We ran harmonic transition-state theory on RPBE//rev-vdW-DF2 on the reaction H2* → 2 H* on Rh(211) precovered with 5.6 Cl per nm² (1.07 nm² cell) and found that its decadic logarithm of the forward rate coefficient in s⁻¹ at 200 °C is 13.0, its decadic logarithm of the forward rate coefficient in s⁻¹ at 300 °C is 13.1, its decadic logarithm of the forward rate coefficient in s⁻¹ at 400 °C is 13.1, its log10 of the site-normalized backward rate constant in s⁻¹ at unit coverages, 300 °C is 9.6 and its base-10 logarithm of the reaction probability per incident gas molecule at 300 °C, if not blocked by the layer is -1.5.
When the reaction Ir(C2H4)2(acac)* → Ir(CH3C(O)CC(CH3)O)(C2H4)2* + H* on Ir(211) precovered with 5.5 H per nm² (1.82 nm² cell, acac: acetylacetonate) is calculated with harmonic transition-state theory on r2SCAN+rVV10//rev-vdW-DF2 (remark: the same calculation in rev-vdW-DF2 missed its lab check on clean surfaces' barriers; may be too fast, as any rise to the separated fragments isn't counted), the decadic logarithm of the forward rate coefficient in s⁻¹ at 200 °C is 3.8, the decadic logarithm of the forward rate coefficient in s⁻¹ at 300 °C is 5.5, the decadic logarithm of the forward rate coefficient in s⁻¹ at 400 °C is 6.8 and the base-10 logarithm of the reaction probability per incident gas molecule at 300 °C, if not blocked by the layer is 0.0.
We ran harmonic transition-state theory on r2SCAN+rVV10//rev-vdW-DF2 on the reaction Cu(Me-amd)* → Cu(CH3NC(CH2)NCH3)* + H* on Al/Cu-terminated θ-CuAl2(101) (Me-amd: N,N'-dimethylacetamidinate) (remark: the same calculation in rev-vdW-DF2 missed its lab check on barriers) and found that its decadic logarithm of the forward rate coefficient in s⁻¹ at 200 °C is -3.3, its decadic logarithm of the forward rate coefficient in s⁻¹ at 300 °C is -0.7, its decadic logarithm of the forward rate coefficient in s⁻¹ at 400 °C is 1.1, its log10 of the site-normalized backward rate constant in s⁻¹ at unit coverages, 300 °C is 6.0 and its log10 of the reactive sticking coefficient at 300 °C is 0.0.
When the reaction Ru(chd)(CO)3* → Ru(CO)3* + chd* on Ru(10-15) precovered with 5.9 CO per nm² (1.69 nm² cell, chd: 1,3-cyclohexadiene) is calculated with harmonic transition-state theory on rev-vdW-DF2 (remark: this method missed its lab check on clean surfaces' barriers; the barrier may be far too high, as the path may not begin at the reactant's lowest pose; may be too fast, as any rise to the separated fragments isn't counted; DFT didn't follow the whole path), the decadic logarithm of the forward rate coefficient in s⁻¹ at 200 °C is 1.6, the decadic logarithm of the forward rate coefficient in s⁻¹ at 300 °C is 3.9 and the decadic logarithm of the forward rate coefficient in s⁻¹ at 400 °C is 5.4.